crystal, space group, case, method, remark, result, observed
CaMgGe2Al, I-4m2, -, DFT-LDA, -, DOS within ~0.2 eV of E_F 0.328 states/eV per atom, -
rhombohedral Ge2La2Te, R-3m, -, HSE06 hybrid DFT, without LO-TO splitting, ω_max(Γ) 166 cm-1, -
rhombohedral indium gallium aluminum oxide (InGa2AlO6), R-3, +1.5% biaxial strain in the (0001) plane, r2SCAN meta-GGA, -, atomic volume 11 A^3/atom, -
monoclinic intermetallic Au3CuAg2, C2/m, "+3% uniaxial strain along [010], other dimensions held", DFT (PBEsol), -, lowest optical phonon frequency at Γ (imaginary shown as negative) 60.21 cm-1, -
tetragonal ZnAl2Se4 (zinc aluminum selenide), I-4, -, evGW0@PBEsol, -, computed band gap 3.7 eV, "band gap 3.68 eV (single crystal, 10 K, direct, from A exciton series limit, E||c, excitonic reflection spectra)"
orthorhombic intermetallic Cu2Au, Immm, on the lattice of Pd2Au, HSE06 hybrid DFT, -, DOS within ~0.2 eV of E_F 0.240 states/eV per atom; mean magnitude of the group velocity on the Fermi surface 11.79 10⁵ m/s, -
NiAgAl2, Fm-3m, -, DFT-LDA, -, atomic volume 13 A^3/atom, -
Cd2Sc3InO8, R-3m, -1.2% biaxial strain in the (0001) plane, SevenNet-0 (machine-learned potential), -, atomic volume 14 A^3/atom, -
tetragonal intermetallic VNi2Ag, P4/mmm, on the lattice of VPd2Ag, r2SCAN meta-GGA, -, DOS within ~0.2 eV of E_F 1.069 states/eV per atom; mean magnitude of the group velocity on the Fermi surface 2.421 10⁵ m/s, -
hexagonal calcium gold antimonide (CaAuSb), P63mc, +1.2% uniaxial strain along [1-100], PET-OMat-S (machine-learned potential), -, lowest optical phonon frequency at Γ (imaginary shown as negative) 43.61 cm-1, -
Al3Ga2As5, R3m, -, MACE-MPA-0 (machine-learned potential), -, "C44 29.57 GPa; ν_VRH 0.304; theoretical Vickers hardness (H_v, empirical model) 5.206 GPa; longitudinal wave velocity of the polycrystalline aggregate 5.399 km s⁻¹; isotropic aggregate V_S 2.863 km s⁻¹; Debye temperature derived from elastic moduli 332.6 K", -
rhombohedral EuHO, R-3m, -1.5% biaxial strain in the (0001) plane, PBEsol+SOC, -, computed band gap 0.0 eV, -
orthorhombic beryllium cadmium selenide (BeCdSe2), Pmc21, -, MGGAC, -, computed band gap 2.8 eV, -
CaPb4Se4S, I4/m, -, PET-OMat-S (machine-learned potential), -, C44 15.69 GPa; largest normal-mode wavenumber at the simulation cell's Brillouin-zone center 182.4 cm-1; CaPb4S5–CaPb4Se5 mixing energy (I4/m endmembers as reference) 4.282 meV atom⁻¹; ν_VRH 0.273; longitudinal wave velocity of the polycrystalline aggregate 3.418 km s⁻¹; isotropic aggregate V_S 1.909 km s⁻¹, -
tetragonal barium strontium hafnium oxide (Ba2SrHf2O7), I4/mmm, -, rev-vdW-DF2, -, effective mass of electrons 0.51 m_e, -
orthorhombic intermetallic Nb2Pd, Fmmm, -1% biaxial strain in the (100) plane, r2SCAN meta-GGA, -, DOS within ~0.2 eV of E_F 0.667 states/eV per atom; mean magnitude of the group velocity on the Fermi surface 5.253 10⁵ m/s; strain energy 1.706 meV atom⁻¹; ⟨σ_∥⟩ (tension positive) -1.604 GPa, -